{"compound": "hafnium zirconium nitride (HfZr₃N₄)", "space_group": "No. 166", "system": "V_Hf×", "method": "r2SCAN with the RPA's correction", "formation energy of a neutral Hf vacancy including the random phase approximation correction [eV]": 2.63}